Computed values

[hybrid DFT (HSE06)] O-vacancy defect in low-density a-InGaZnO₄ (5.24 g cm⁻³) (remark: a learned potential made the glass; not checked against measurements): standard deviation over sites of the lowest single-hop barrier (charge +2, the vacancy moves) = 0.30 eV
[DFT (LDA)] Ca/W co-substituted Hf₀.₅Zr₀.₅O₂ (monoclinic, P21/c) with cation fractions of 6.25% and 6.25%, respectively, relaxed lattice parameters and positions (zero stress), one Hf₁₄Zr₁₄Ca₂W₂O₆₄ SQS, no configurational averaging (remark: not checked against measurements): energy relative to the polar Pca21 phase = -33.5 meV per formula unit